Computed values

1. SrAlSbO5 (C2/c): r²SCAN energy above the ground-state hull 1 meV atom⁻¹, cohesive energy of the solid 5.41 eV per atom, ρ 5.02 g/cm³, spin-orbit-corrected formation energy per atom -2.633 eV per atom